cubic PdGa₂ (space group Im-3m) | r²SCAN | compression modulus 111 GPa
monoclinic Ag₂HgSiS₄ (space group Pc) | r²SCAN | compression modulus 59 GPa
NaTh2S3 (space group P-3m1) | r²SCAN | compression modulus 63 GPa
monoclinic ZrAsP (space group C2/m) | r²SCAN | compression modulus 93 GPa